Simulation summary

r²SCAN run on rhombohedral ScY3Sr3S8 in R-3m (remark: metallic, and in good metals electrons carry most of the heat) finished: bulk over shear modulus = 1.57, longitudinal sound speed = 5.72 km/s, transverse sound speed = 3.35 km/s, mean sound speed = 3.72 km/s, Debye temperature = 380 K, minimum lattice thermal conductivity = 0.81 W/(m K)
r²SCAN run on SrLaAg3 in Cmcm (remark: metallic, and in good metals electrons carry most of the heat) finished: bulk over shear modulus = 2.78, longitudinal sound speed = 3.18 km/s, transverse sound speed = 1.57 km/s, mean sound speed = 1.76 km/s, Debye temperature = 173 K, minimum lattice thermal conductivity = 0.38 W/(m K)
r²SCAN run on hexagonal FeI3O9 in P63 finished: bulk over shear modulus = 1.86, longitudinal sound speed = 3.43 km/s, transverse sound speed = 1.92 km/s, mean sound speed = 2.14 km/s, Debye temperature = 258 K, minimum lattice thermal conductivity = 0.66 W/(m K)
r²SCAN run on YCuOS in Pmmn finished: bulk over shear modulus = 4.39, longitudinal sound speed = 5.28 km/s, transverse sound speed = 2.21 km/s, mean sound speed = 2.50 km/s, Debye temperature = 289 K, minimum lattice thermal conductivity = 0.81 W/(m K)
r²SCAN run on rhombohedral MnNiS3 in R-3 finished: bulk over shear modulus = 1.52, longitudinal sound speed = 6.26 km/s, transverse sound speed = 3.71 km/s, mean sound speed = 4.11 km/s, Debye temperature = 487 K, minimum lattice thermal conductivity = 1.2 W/(m K)
r²SCAN run on monoclinic PtBa6O5 in C2/m finished: bulk over shear modulus = 2.33, longitudinal sound speed = 3.92 km/s, transverse sound speed = 2.05 km/s, mean sound speed = 2.29 km/s, Debye temperature = 240 K, minimum lattice thermal conductivity = 0.55 W/(m K)
r2SCAN+U+rVV10 run on MnSb2F12 in P-1 finished: bulk over shear modulus = 1.66, longitudinal sound speed = 3.23 km/s, transverse sound speed = 1.86 km/s, mean sound speed = 2.07 km/s, Debye temperature = 260 K, minimum lattice thermal conductivity = 0.69 W/(m K)
r²SCAN run on cubic Rh4InS8 in F-43m (remark: metallic, and in good metals electrons carry most of the heat) finished: bulk over shear modulus = 3.58, longitudinal sound speed = 4.62 km/s, transverse sound speed = 2.08 km/s, mean sound speed = 2.35 km/s, Debye temperature = 259 K, minimum lattice thermal conductivity = 0.67 W/(m K)
r²SCAN run on tetragonal Ru3MnTa2 in P4/mmm (remark: metallic, and in good metals electrons carry most of the heat) finished: bulk over shear modulus = 2.03, longitudinal sound speed = 5.21 km/s, transverse sound speed = 2.84 km/s, mean sound speed = 3.17 km/s, Debye temperature = 380 K, minimum lattice thermal conductivity = 0.98 W/(m K)
r²SCAN run on orthorhombic GdC6N9 in Cmcm finished: bulk over shear modulus = 2.04, longitudinal sound speed = 4.45 km/s, transverse sound speed = 2.43 km/s, mean sound speed = 2.71 km/s, Debye temperature = 332 K, minimum lattice thermal conductivity = 0.88 W/(m K)
r²SCAN run on hexagonal Rh3Mn3MgP4 in P-6m2 (remark: metallic, and in good metals electrons carry most of the heat) finished: bulk over shear modulus = 1.95, longitudinal sound speed = 5.93 km/s, transverse sound speed = 3.27 km/s, mean sound speed = 3.65 km/s, Debye temperature = 452 K, minimum lattice thermal conductivity = 1.2 W/(m K)
r²SCAN run on orthorhombic NiSrC2 in Amm2 finished: bulk over shear modulus = 1.50, longitudinal sound speed = 6.35 km/s, transverse sound speed = 3.78 km/s, mean sound speed = 4.18 km/s, Debye temperature = 516 K, minimum lattice thermal conductivity = 1.3 W/(m K)
r2SCAN+U run on Mn3O2F4 in P42/mnm finished: bulk over shear modulus = 2.61, longitudinal sound speed = 6.09 km/s, transverse sound speed = 3.07 km/s, mean sound speed = 3.44 km/s, Debye temperature = 449 K, minimum lattice thermal conductivity = 1.3 W/(m K)
r²SCAN run on orthorhombic CoVNb in Imma (remark: metallic, and in good metals electrons carry most of the heat) finished: bulk over shear modulus = 2.41, longitudinal sound speed = 6.22 km/s, transverse sound speed = 3.22 km/s, mean sound speed = 3.60 km/s, Debye temperature = 447 K, minimum lattice thermal conductivity = 1.2 W/(m K)
r²SCAN run on orthorhombic AlCo3Mn2 in Cmmm (remark: metallic, and in good metals electrons carry most of the heat) finished: bulk over shear modulus = 1.58, longitudinal sound speed = 6.90 km/s, transverse sound speed = 4.04 km/s, mean sound speed = 4.48 km/s, Debye temperature = 593 K, minimum lattice thermal conductivity = 1.6 W/(m K)
r2SCAN+U run on MgCoMnF6 in P-31c finished: bulk over shear modulus = 2.43, longitudinal sound speed = 6.12 km/s, transverse sound speed = 3.16 km/s, mean sound speed = 3.53 km/s, Debye temperature = 462 K, minimum lattice thermal conductivity = 1.3 W/(m K)
r²SCAN run on tetragonal Ni2Y2Sb in P4/mbm (remark: metallic, and in good metals electrons carry most of the heat) finished: bulk over shear modulus = 2.48, longitudinal sound speed = 4.50 km/s, transverse sound speed = 2.30 km/s, mean sound speed = 2.58 km/s, Debye temperature = 284 K, minimum lattice thermal conductivity = 0.69 W/(m K)
r²SCAN run on YCoP in P63/mmc (remark: metallic, and in good metals electrons carry most of the heat) finished: bulk over shear modulus = 2.02, longitudinal sound speed = 6.09 km/s, transverse sound speed = 3.32 km/s, mean sound speed = 3.71 km/s, Debye temperature = 430 K, minimum lattice thermal conductivity = 1.1 W/(m K)
r²SCAN run on wurtz-stannite MgCu2SiSe4 finished: bulk over shear modulus = 2.55, longitudinal sound speed = 4.61 km/s, transverse sound speed = 2.34 km/s, mean sound speed = 2.62 km/s, Debye temperature = 278 K, minimum lattice thermal conductivity = 0.66 W/(m K)
r²SCAN run on hexagonal CoCaOS in P63mc finished: bulk over shear modulus = 2.09, longitudinal sound speed = 5.90 km/s, transverse sound speed = 3.19 km/s, mean sound speed = 3.56 km/s, Debye temperature = 415 K, minimum lattice thermal conductivity = 1.0 W/(m K)
r2SCAN+rVV10 run on orthorhombic CdC2H3PO3·H2O in Pmn21 finished: bulk over shear modulus = 1.65, longitudinal sound speed = 3.49 km/s, transverse sound speed = 2.02 km/s, mean sound speed = 2.24 km/s, Debye temperature = 310 K, minimum lattice thermal conductivity = 0.90 W/(m K)
r2SCAN+U run on triclinic SrMgVP2O8 in P-1 finished: bulk over shear modulus = 1.94, longitudinal sound speed = 6.06 km/s, transverse sound speed = 3.35 km/s, mean sound speed = 3.73 km/s, Debye temperature = 485 K, minimum lattice thermal conductivity = 1.4 W/(m K)
r²SCAN run on rhombohedral GaZn2Ca4 in R-3m (remark: metallic, and in good metals electrons carry most of the heat) finished: bulk over shear modulus = 1.65, longitudinal sound speed = 4.13 km/s, transverse sound speed = 2.39 km/s, mean sound speed = 2.65 km/s, Debye temperature = 261 K, minimum lattice thermal conductivity = 0.54 W/(m K)
r²SCAN run on orthorhombic AlFe2Sc2 in Immm (remark: metallic, and in good metals electrons carry most of the heat) finished: bulk over shear modulus = 2.14, longitudinal sound speed = 5.52 km/s, transverse sound speed = 2.96 km/s, mean sound speed = 3.31 km/s, Debye temperature = 383 K, minimum lattice thermal conductivity = 0.97 W/(m K)